Computed values

Within DFT-PBEsol, the band of the antisymmetric C-H stretch of CH3 bonded to N (the highest in wavenumber of 3 such; 2 modes per cell) at the reacting site after the step Ta(NMe2)5 → Ta(NMe2)4* + NMe2* on clean Ru(0001) surface (1.0 nm² cell) (remark: another conformer than in r2SCAN+rVV10; the product may have lower forms) is found to have an avg. bond length (stretching bonds) of 1.098 Å.

Within DFT-r2SCAN, O trapped at a vacancy of N in MoN (Pnma) (O next to 6 Mo and 3 N) is found to have a net Bader charge of oxygen of -1.27 e and a volume of the O atom's Bader basin of 9.4 Å³.

Within CCSD(T)//ωB97X-D3(BJ), the formation of the NH3⁺/W(CO)3⁻ ion pair in electron collisions with free W(CO)3(NH3) molecules (remark: not checked against measurements) is found to have a 0 K thermochemical threshold energy of 9.86 eV.

gaseous Ga(OMe)3 (name: trimethoxogallium) was studied in G0W0@ωB97X-D3(BJ)//ωB97X-D3(BJ) (remark: not checked against measurements), where its IE of occupied level 2, numbered from the top with degenerate levels merged equals 11.0 eV, its IE of occupied level 3, numbered from the top with degenerate levels merged equals 11.3 eV, its IE of occupied level 4, numbered from the top with degenerate levels merged equals 12.0 eV, its IE of occupied level 5, numbered from the top with degenerate levels merged equals 14.7 eV, its IE of occupied level 6, numbered from the top with degenerate levels merged equals 14.8 eV and its IE of occupied level 7, numbered from the top with degenerate levels merged equals 15.4 eV.

Within rev-vdW-DF2, HCOOH* → COOH* + H* on Mo(321) already carrying 3.0 × 10¹⁴ (CH3)3CN/cm² (1.67 nm² cell) (remark: not checked against measurements; the layer rearranges into a lower form than its reference; the layer has a lower arrangement that the search missed; the search may have missed a lower arrangement of the layer) is found to have a reaction energy relative to isolated adsorbed species, without coadsorbate interactions of -0.76 eV.

Within HSE06-D3(BJ)//r²SCAN+rVV10, the reaction O-SiH(NMe2)2* + MeOH → O-SiH(NMe2)(OMe)* + HNMe2 (co-reactant's ligand exchange; following O-H* + SiH(NMe2)3 → O-SiH(NMe2)2* + HNMe2; the grafted Si is bonded to one O of the surface) on α-cristobalite SiO2(101) at a hydroxyl coverage of 4.9 nm⁻² (one OH per silanol Si) (1.63 nm² cell) is found to have a computed gap between the highest occupied and lowest unoccupied levels of the unreacted thin slab (surface states included) of 5.27 eV, a vacuum-referenced highest occupied level of the unreacted slab of -6.13 eV, a pre-reaction slab LUMO (vs. vacuum) of -0.86 eV, a computed thin-slab E_g including surface states after reaction and desorption of any gaseous byproduct of 5.48 eV, a vacuum-referenced highest occupied level of the reacted slab once any volatile product has desorbed of -6.36 eV and an energy of the slab's lowest unoccupied state relative to the vacuum level after reaction and removal of any gas-phase product of -0.88 eV.

The complex formed by Zr-site Al and Hf-site Ga in ordered Hf0.5Zr0.5O2 (#7) (polar orthorhombic phase, Hf and Zr in alternate (001) planes, charge -1, spin 1/2, about C1 symmetry, nucleus: O with 1 Zr at 2.02 Å and 2 Hf at 2.02 to 2.11 Å, 2.82 Å from the atom with the most spin) was studied in DFT-HSE06 (remark: this charge is never the stable one), where its l = 1 component of the spin population in the atom's PAW sphere equals 0.013 electrons.

Within ωB97M-V/SMD//B3LYP-D4 with no outer waters, [BaBr(H2O)7]⁺(aq) (distorted dodecahedral, singlet) is found to have a Wiberg index for the barium–bromine bond of 0.07 and a Wiberg index of the barium–water bond of 0.04.

Within PBEsol ΔSCF on r²SCAN+rVV10 geometries, a surface Ge atom (bonded to 3 Si, and to C of the adsorbate; 0.6 Å below the adsorbate-free surface's top heavy atom) beside intact adsorbed CO2 on Si0.5Ge0.5(100)-p(2×2) (clean, asymmetric-dimer model) (coverage 0.82 per nm²) (remark: one random arrangement of the alloy; a 3p hole stands in for the 3d one) is found to have a Ge 3d5/2 core ionization energy (relative to the vacuum level of the surface with no adsorbate, calibrated using one experimental peak) of 33.97 eV and a XPS chemical shift of Ge 3d5/2 from the substrate component of 0.04 eV.

The complex formed by Ga-site Mn and Ga-site Si in wurtzite GaN (#186) (charge +1, spin 2, about Cs symmetry) was studied in PBEsol on HSE06 geometries, where its total spin population on the Ga atoms equals 0.14 electrons, its total spin population on the Mn atoms equals 3.57 electrons, its total spin population on the N atoms equals 0.28 electrons and its total spin population on the Si atoms equals 0.01 electrons.

Within DD-PBE0 on HSE06 geometries, Zn on Al's site next to interstitial H in α-Al2O3 (R-3c) (charge +1, spin 1/2, about C1 symmetry, nucleus: O with 3 Al at 1.87 to 1.90 Å and 1 Zn at 2.23 Å, 2.63 Å from the atom with the most spin) is found to have an a_iso(¹⁷O) of -7.11 MHz, an anisotropic ¹⁷O hyperfine coupling constant b (A∥ = a + 2b) of -5.93 MHz, a C_Q(¹⁷O) of 2.90 MHz and a local spin population from Voronoi analysis of 0.032 electrons.

Within DFT-HSE06, H interstitial close to the Ge(001)/HfO2 interface (0.2 Å into the amorphous HfO2 from interface 1, the upper (001) face of Ge against HfO2, bonded to 1 O at charge +1, bonded to 1 O at charge -1) (remark: one site in one model; includes a wider rearrangement of the stack; the H stays a proton, with its electrons on the stack's own atoms; not converged with the cell's size; this method missed its lab check) is found to have a disproportionation energy U_eff for 2 D^q → D^(q+1) + D^(q−1), q = 0 of -0.56 eV.

A neutral Se atom on Ge's site in clean Ge(001) 2×1 (1.28 nm² cell) was studied in HSE06-D3(BJ)//r²SCAN+rVV10 (remark: r2SCAN+rVV10 missed its lab check; its electronic state is in doubt; may include the trapping of the dopant's carrier), where its ΔE(9→3) between dimer rows, negative when favorable equals -0.46 eV.

Within DD-r²SCAN, the complex formed by Zn-site Li and Zn-site Li in wurtzite ZnO (in its lowest form at each charge) (remark: the pair may not be bound; not checked against measurements) is found to have a (-1/-2) level relative to the valence band maximum of 1.56 eV, a ∂(ε(-1/-2) − E_VBM)/∂P of -19 meV/GPa and a linear pressure coefficient of E_CBM − ε(-1/-2) of 34 meV/GPa.

A Zn atom (bonded to 4 O; 3.75 Å from the defect) at an O vacancy holding one H (charge -1; as H on metal; the missing O was bonded to 1 Ga and 3 Zn; nearest metals Zn at 1.7 Å, Ga at 1.7 Å, Zn at 1.8 Å, Zn at 2.1 Å and Zn at 3.7 Å) in amorphous Ga-Zn oxide (Ga:Zn = 1:1) was studied in HSE06 on r²SCAN geometries (remark: such values missed their lab check; a learned potential made the glass; it may ionize in a larger cell; metals trap two of the electrons), where its C_Q (e²qQ/h) of ⁶⁷Zn equals 33.4 MHz.

Within DFT-HSE06, Bi on Mo's site in 2H-MoTe2 (P63/mmc) is found to have a d_min(Bi–Te), q = +1 of 2.91 Å, a bismuth displacement from the lattice site in the +1 charge state of 0.14 Å, a d_min(Bi–Te), q = 0 of 2.94 Å, a bismuth displacement from the lattice site in the 0 charge state of 0.08 Å, a d_min(Bi–Te), q = -1 of 2.92 Å and a bismuth displacement from the lattice site in the -1 charge state of 0.30 Å.

Within r²SCAN on HSE06 geometries, vanadium (V, which isn't a vacancy) on Al's site in wurtzite AlN (P63mc) (charge -1, spin 3/2, about C1 symmetry, nucleus: Al with 4 N at 1.83 to 1.91 Å, 3.12 Å from the atom with the most spin) is found to have an aluminum-27 nuclear quadrupole coupling eQV_zz/h of -4.70 MHz and a local spin population from Voronoi analysis of 0.015 electrons.

Within B2GP-PLYP-D3(BJ)//ωB97X-D3(BJ), dissociative electron attachment to gas-phase WF5(NiPr2) yielding F⁻ and WF4(NiPr2) (remark: not checked against measurements) is found to have a 0 K thermochemical threshold energy of 1.14 eV.

Within rev-vdW-DF2//r²SCAN+rVV10, the reaction In(CH3)2* → InCH3* + CH3* (decomposition of an adsorbed fragment; the group's CH3 moves to a surface Ga atom that is three or more bonds from its site, and its In atom bonds to a surface Ga atom that is bonded to its site) at two bonded surface atoms (Ga-CH3 and Sb-In(CH3)2) on otherwise clean (110)-oriented GaSb surface (1.58 nm² cell) (remark: not checked against measurements; the surface rearranged as it relaxed) is found to have an energy of reaction of 0.06 eV and a reaction energy to the product, at the best site found of -0.19 eV.

Within ωB97M-V/SMD//B3LYP-D4, the second intermediate in the aqueous cleavage of the Si-N bond of Si(NH2)2(OH)-NHSiH3 (a cluster model of silicon nitride) by water (2 further explicit waters, in pure water, associative path; at this point: adduct) is found to have a Wiberg bond index of the Si–N bond to the leaving group of 0.41, an intrinsic atomic orbital partial charge on the central silicon atom of 1.78 e and an IAO partial charge of the leaving nitrogen atom of -0.96 e.

Within DD-r²SCAN, the complex formed by the vacancy and a H interstitial defect in cubic diamond (C) (net spin 0 μB at charge +1 and 1 μB at charge 0) (remark: may be a broken-symmetry spin state; such values missed their lab check) is found to have an E_rel (q = +1, from the q = 0 geometry) of 0.13 eV, an electron–phonon coupling strength (Huang–Rhys factor) in charge state +1, from the geometry of charge state 0 of 1.3, an effective vibrational energy ħΩ of the charge +1 state along the +1/0 configuration coordinate of 105 meV, an E_rel (q = 0, from the q = +1 geometry) of 0.15 eV, an electron–phonon coupling strength (Huang–Rhys factor) in charge state 0, from the geometry of charge state +1 of 1.4 and an effective vibrational energy ħΩ of the charge 0 state along the +1/0 configuration coordinate of 111 meV.

A C atom (bonded to H and 2 C, and to Si and Co of the surface) of intact adsorbed NiCp2 on pristine CoSi2(111) terminated by a complete Si–Co–Si triple layer (coverage 0.91 per nm²) was studied in r²SCAN ΔSCF on r²SCAN+rVV10 geometries (remark: its lab check passed, but had no case like this; partly dissociated, with a bond stretched by over 18%), where its C 1s BE (vs. E_F, one-point calibration to experiment) equals 284.41 eV.

silicon nitride Si-N scission by HF2⁻ with NH4⁺ (aqueous, cluster model Si(NH2)2(OH)-N(SiH3)2) (3 further explicit waters, etchant at 1 mol/L, its parts already together, associative path) was studied in LC-ωPBE-D3(BJ)/SMD//B3LYP-D4 (remark: this method missed its lab check), where its free energy of adduct intermediate IM3 with respect to the isolated reactants at 25 °C equals -62.8 kJ mol⁻¹, its relative Gibbs energy of TS4 (hydrogen transfer, 25 °C, separated reactants taken as zero) equals -2.5 kJ mol⁻¹, its ΔG(INT4) vs. separated reactants (adduct, 25 °C) equals -7.9 kJ mol⁻¹, its Gibbs free energy of TS5 (H transfer) relative to the separated reactants at 25 °C equals 15.0 kJ mol⁻¹, its relative free energy ΔG of the adduct IM5 at 25 °C (separated reactants taken as zero) equals 0.7 kJ mol⁻¹ and its free energy of the sixth transition state (Si-N bond breaking) relative to the isolated reactants at 25 °C equals 18.6 kJ mol⁻¹.

tetragonal PbTiO3 (001) (space group P4mm) grown on SrO-terminated SrRuO3(001) and capped by SrO-terminated SrMoO3(001), in short circuit (17 cation planes thick, ending in TiO2, cubic perovskite SrRuO3 and cubic perovskite SrMoO3 strained to fit the film, abrupt single-domain model, polarized away from the top interface, at the interface that the polarization points away from) was studied in r²SCAN+rVV10 (remark: not checked against measurements), where its d(outermost film cations–first electrode plane) equals 2.10 Å, its buckling Δz of the first electrode plane equals 0.35 Å, its electrode Bader charge (half nearest the interface) equals 3.33 e/nm², its ⟨q_Bader⟩ of the film's outermost O atoms equals -1.30 e and its maximum O–cation rumpling at the film's termination (positive for O outward) equals 0.29 Å.